Computed values

compound & symmetry & theory & atomic volume [A^3/atom] \\
\hline
CsPdO$_6$Br & P312 & PBEsol & 16.4 \\